Simulation summary

Formula & Symmetry & System & Method & Remark & net spin moment [μB/atom] \\
\hline
Gd$_2$Ir$_3$Rh$_3$C$_2$ & R-3m & 2/2 superlattice & DFT (PBEsol) & - & 1.40 \\
MnCu$_5$ & Amm2 & - & DFT-LDA & not the ground state & 0.61 \\